Simulation summary

At the PBEsol on HSE06 geometries level, the $\mathrm{F_{O}}$-$\mathrm{Al_{Hf}}$ associate in hafnium zirconium oxide (HfZrO$_{4}$) (space group Pc, no. 7) (polar orthorhombic phase, Hf and Zr in alternate (001) planes, charge -1, spin 1/2, on the O site with 2 Hf and 1 Zr at a mean 2.11 Å, about C1 symmetry, nucleus: Al with 5 O at 1.89 to 2.00 Å and 1 F at 1.93 Å, part of the defect, 4.05 Å from the atom with the most spin) (remark: the isotropic part lacks core polarization) shows an a$_{iso}$(²⁷Al) of 0.83 MHz and a ²⁷Al dipolar hyperfine coupling b (A$_{∥}$ = a$_{iso}$ + 2b) of 0.18 MHz.
According to DD-PBE0 on HSE06 geometries, Ca on Al's site next to Sc on Al's site in wurtzite AlN (space group P63mc) (charge 0, spin 1/2, about C1 symmetry, nucleus: Al with 4 N at 1.86 to 1.90 Å, 1.9 Å from the atom with the most spin) (remark: the isotropic part lacks core polarization) has an a$_{iso}$(²⁷Al) of -27.3 MHz and a ²⁷Al dipolar hyperfine coupling b (A$_{∥}$ = a$_{iso}$ + 2b) of 0.83 MHz.
At the PBEsol on HSE06 geometries level, the $\mathrm{V_{O}}$-$\mathrm{V_{O}}$ associate in θ-Al$_{2}$O$_{3}$ (space group C2/m, no. 12) (charge -1, spin 1/2, on the O site with 3 Al at a mean 1.83 Å and the O site with 3 Al at a mean 1.79 Å, about C1 symmetry, nucleus: Al with 3 O at 1.81 to 1.91 Å, 2.93 Å from the atom with the most spin) (remark: the isotropic part lacks core polarization) shows an a$_{iso}$(²⁷Al) of 24.9 MHz and a ²⁷Al dipolar hyperfine coupling b (A$_{∥}$ = a$_{iso}$ + 2b) of 12.7 MHz.
At the PBEsol on HSE06 geometries level, the $\mathrm{Al_{Hf}}$-$\mathrm{Al_{Hf}}$ associate in monoclinic HfO$_{2}$ (space group P2$_{1}$/c, no. 14) (charge -1, spin 1/2, about C1 symmetry, nucleus: Al with 4 O at 1.84 to 1.88 Å, part of the defect, 2.62 Å from the atom with the most spin) (remark: this charge is never the stable one; the isotropic part lacks core polarization) shows an a$_{iso}$(²⁷Al) of -12.0 MHz and a ²⁷Al dipolar hyperfine coupling b (A$_{∥}$ = a$_{iso}$ + 2b) of 0.47 MHz.